First-principles data

Calculations on Mg14GaBi (Amm2) with r2SCAN meta-GGA yield a nearest-neighbour Mg–Ga distance of 3.10 Å, a minimum Mg–Mg interatomic distance of 3.12 Å and a nearest-neighbour Mg–Bi distance of 3.15 Å. With r²SCAN+rVV10, we obtain for Ag6ThBr12 (#148) a nearest-neighbour Ag–Br distance of 2.67 Å and a nearest-neighbour Th–Br distance of 2.83 Å. With r2SCAN meta-GGA, we obtain for Pd2IrTe2 (#72) a nearest-neighbour Ir–Te distance of 2.60 Å and a nearest-neighbour Pd–Te distance of 2.62 Å. Calculations on ZrNi4Ga3 (#166) with r2SCAN meta-GGA yield a nearest-neighbour Ni–Ga distance of 2.33 Å and a nearest-neighbour Zr–Ni distance of 2.75 Å. Calculations on BaSr2CuF8 (#2) with r²SCAN+U yield a nearest-neighbour Cu–F distance of 1.89 Å, a nearest-neighbour Sr–F distance of 2.40 Å and a nearest-neighbour Ba–F distance of 2.55 Å. Calculations on Sc3Cu3Ge2Si (#189) with r2SCAN meta-GGA yield a nearest-neighbour Cu–Si distance of 2.49 Å, a nearest-neighbour Cu–Ge distance of 2.53 Å and a nearest-neighbour Sc–Ge distance of 2.75 Å. Calculations on NaVTcS3 (#2) with r2SCAN meta-GGA yield a nearest-neighbour Tc–S distance of 2.31 Å, a nearest-neighbour V–S distance of 2.38 Å and a nearest-neighbour Na–S distance of 2.80 Å. With r²SCAN+rVV10, we obtain for C8H4N2 (#14) a nearest-neighbour C–H distance of 1.08 Å, a nearest-neighbour C–N distance of 1.16 Å and a minimum C–C interatomic distance of 1.38 Å. With r2SCAN meta-GGA, we obtain for La4Sn2Bi (I-42d) a nearest-neighbour La–Sn distance of 3.24 Å and a nearest-neighbour La–Bi distance of 3.30 Å. Calculations on VNi5 (C2/m) with r2SCAN meta-GGA yield a minimum Ni–Ni interatomic distance of 2.45 Å and a nearest-neighbour V–Ni distance of 2.45 Å. Calculations on Fr3P2Cl9 (#164) with r²SCAN+rVV10 yield a nearest-neighbour P–Cl distance of 2.22 Å and a nearest-neighbour Fr–Cl distance of 3.52 Å. With r²SCAN+rVV10, we obtain for Cs2YPuSe4 (#10) a nearest-neighbour Y–Se distance of 2.89 Å, a nearest-neighbour Pu–Se distance of 2.94 Å and a nearest-neighbour Cs–Se distance of 3.56 Å. Calculations on La4RuRh (#14) with r2SCAN meta-GGA yield a nearest-neighbour La–Ru distance of 2.82 Å and a nearest-neighbour La–Rh distance of 2.88 Å. Calculations on NbNiZn (P63/mmc) with r2SCAN meta-GGA yield a nearest-neighbour Ni–Zn distance of 2.47 Å and a minimum Nb–Nb interatomic distance of 2.59 Å. Calculations on Sn6PTe3S2 (#12) with r²SCAN+rVV10 yield a nearest-neighbour Sn–P distance of 2.82 Å, a nearest-neighbour Sn–S distance of 2.88 Å and a nearest-neighbour Sn–Te distance of 3.07 Å. Calculations on La4Ni3Pt (#25) with r2SCAN meta-GGA yield a minimum Ni–Ni interatomic distance of 2.70 Å, a nearest-neighbour Ni–Pt distance of 2.87 Å, a nearest-neighbour La–Ni distance of 2.92 Å and a nearest-neighbour La–Pt distance of 3.01 Å. With r2SCAN meta-GGA, we obtain for Y5Sc4 (I4/mmm) a minimum Sc–Sc interatomic distance of 3.19 Å and a minimum Y–Y interatomic distance of 3.40 Å. Calculations on C6H18Cl2O6P2Pd (Cc) with r²SCAN+rVV10 yield a nearest-neighbour H–C distance of 1.09 Å, a nearest-neighbour C–O distance of 1.45 Å, a nearest-neighbour P–O distance of 1.58 Å, a nearest-neighbour Pd–P distance of 2.22 Å and a nearest-neighbour Pd–Cl distance of 2.36 Å. With r²SCAN+U+rVV10, we obtain for BaMnSn2F8 (#2) a nearest-neighbour Mn–F distance of 2.06 Å, a nearest-neighbour Sn–F distance of 2.17 Å and a nearest-neighbour Ba–F distance of 2.65 Å. Calculations on Rb2CuAuO4 (#38) with r2SCAN meta-GGA yield a nearest-neighbour Cu–O distance of 1.83 Å, a nearest-neighbour Au–O distance of 2.00 Å and a nearest-neighbour Rb–O distance of 2.78 Å. With r2SCAN meta-GGA, we obtain for Sr2Pt3AuAs4 (#115) a nearest-neighbour Pt–As distance of 2.48 Å, a nearest-neighbour Au–As distance of 2.65 Å and a nearest-neighbour Sr–As distance of 3.37 Å. With r2SCAN meta-GGA, we obtain for CaInNbO5 (C2/c) a nearest-neighbour Nb–O distance of 1.97 Å, a nearest-neighbour In–O distance of 2.03 Å and a nearest-neighbour Ca–O distance of 2.30 Å. With r2SCAN meta-GGA, we obtain for ZrCuAgIn (#216) a nearest-neighbour Ag–In distance of 2.85 Å, a nearest-neighbour Cu–In distance of 2.85 Å and a nearest-neighbour Zr–Cu distance of 2.85 Å. Calculations on Pd2PtBi6 (#162) with r²SCAN+rVV10 yield a nearest-neighbour Pd–Bi distance of 2.75 Å and a nearest-neighbour Pt–Bi distance of 2.80 Å. With r2SCAN meta-GGA, we obtain for Ca3NiPd8 (#166) a nearest-neighbour Ni–Pd distance of 2.56 Å, a minimum Pd–Pd interatomic distance of 2.68 Å and a nearest-neighbour Ca–Pd distance of 3.01 Å. Calculations on SrAgGe2 (#62) with r2SCAN meta-GGA yield a minimum Ge–Ge interatomic distance of 2.50 Å, a nearest-neighbour Ag–Ge distance of 2.68 Å and a nearest-neighbour Sr–Ge distance of 3.24 Å. With r2SCAN meta-GGA, we obtain for Y2Cu2Zn15 (#166) a minimum Zn–Zn interatomic distance of 2.52 Å, a minimum Cu–Cu interatomic distance of 2.58 Å and a nearest-neighbour Y–Cu distance of 3.05 Å. With r2SCAN meta-GGA, we obtain for Ir2Ga9 (P21/c) a nearest-neighbour Ir–Ga distance of 2.44 Å. Calculations on Sc2NiPtGa4 (#38) with r2SCAN meta-GGA yield a nearest-neighbour Ni–Ga distance of 2.44 Å, a minimum Ga–Ga interatomic distance of 2.49 Å, a nearest-neighbour Pt–Ga distance of 2.55 Å, a nearest-neighbour Sc–Ni distance of 2.71 Å and a nearest-neighbour Sc–Pt distance of 2.76 Å. With r2SCAN meta-GGA, we obtain for CsKPoO3 (#164) a nearest-neighbour Po–O distance of 1.97 Å, a nearest-neighbour K–O distance of 2.73 Å and a nearest-neighbour Cs–O distance of 3.25 Å. Calculations on C20H18Br4Cl2I2N2O2 (#2) with r²SCAN+rVV10 yield a nearest-neighbour C–H distance of 1.08 Å, a nearest-neighbour C–O distance of 1.22 Å, a nearest-neighbour C–N distance of 1.34 Å, a minimum C–C interatomic distance of 1.35 Å, a nearest-neighbour C–Cl distance of 1.72 Å and a nearest-neighbour C–Br distance of 1.88 Å. Calculations on Rb3AgMn2Br8 (#164) with r²SCAN+U+rVV10 yield a nearest-neighbour Mn–Br distance of 2.44 Å, a nearest-neighbour Ag–Br distance of 2.81 Å and a nearest-neighbour Rb–Br distance of 3.25 Å.